Calculated properties

Calculations on H4SnNCl3 (R3) (on the lattice of H4SnNBr3) with GGA-PBEsol yield a direction-averaged hole mass mh (harmonic mean) of 0.488 mₑ.
With r2SCAN+D3(BJ), we obtain for C20H10N4O2 (P-1) (pressure: 1 GPa) a direction-averaged hole mass mh (harmonic mean) of 2.781 mₑ.
With r2SCAN+D3(BJ), we obtain for Bi3InTe6 (R3m) (remark: doubtful: the gap is so narrow that the bands may be inverted) a direction-averaged hole mass mh (harmonic mean) of 0.440 mₑ.
Calculations on ordered Pb4CdSe0.5S2.5Te2 (Cm) with GGA-PBEsol yield a direction-averaged hole mass mh (harmonic mean) of 0.304 mₑ.
Calculations on BiN9 (R-3) with LDA yield a direction-averaged hole mass mh (harmonic mean) of 2.358 mₑ.
With GGA-PBEsol, we obtain for Ga2Al8P4Sb5As (C2) (-1% biaxial strain in the (001) plane) a direction-averaged hole mass mh (harmonic mean) of 0.207 mₑ, a ΔE vs. the undeformed cell of 1.605 meV/atom and an average of the two in-plane principal stresses (tension taken as positive) of -1.021 GPa.
Calculations on ZnAl4As4S (R3m) (ε_biax = -2.4% in the (0001) plane) with r²SCAN yield a direction-averaged hole mass mh (harmonic mean) of 0.346 mₑ, a ΔE vs. the undeformed cell of 14.01 meV/atom and an average of the two in-plane principal stresses (tension taken as positive) of -4.337 GPa.
With GGA-PBEsol, we obtain for AgBGeS4 (I-4) a direction-averaged hole mass mh (harmonic mean) of 1.922 mₑ, a Voigt–Reuss–Hill shear modulus of 23.24 GPa, a modulus of elasticity (Hill average) of 61.47 GPa, a second-order elastic constant C11 of 85.48 GPa and a second-order elastic constant C12 of 32.06 GPa.
With GGA-PBEsol, we obtain for TlCu7O4 (C2/m) a direction-averaged hole mass mh (harmonic mean) of 0.345 mₑ.
Calculations on copper aluminum ditelluride (I-42d) with GLLB-SC yield a direction-averaged hole mass mh (harmonic mean) of 0.358 mₑ.
Calculations on BaSrZnP2 (Cmc21) with r²SCAN yield a direction-averaged hole mass mh (harmonic mean) of 0.377 mₑ.
Calculations on tin carbide (P6_3mc) (-0.8% [11-20] uniaxial strain) with r²SCAN yield a direction-averaged hole mass mh (harmonic mean) of 0.238 mₑ, a ΔE vs. the undeformed cell of 0.833 meV/atom and a uniaxial stress σ (positive in tension) of -1.963 GPa.
With optPBE-vdW, we obtain for LiBeP (P6_3/mmc) a direction-averaged hole mass mh (harmonic mean) of 0.480 mₑ.
With rVV10, we obtain for C5H4As2O3Se2 (P-1) (pressure: 2 GPa) a direction-averaged hole mass mh (harmonic mean) of 1.290 mₑ.
Calculations on Pb3SnHf2O9 (P4/mmm) (pressure: 1.5 GPa) with r²SCAN (remark: doubtful: two programs disagree under PBEsol) yield a direction-averaged hole mass mh (harmonic mean) of 1.684 mₑ.
With GGA-PBEsol, we obtain for NaAgTe (Cmme) a direction-averaged hole mass mh (harmonic mean) of 0.798 mₑ.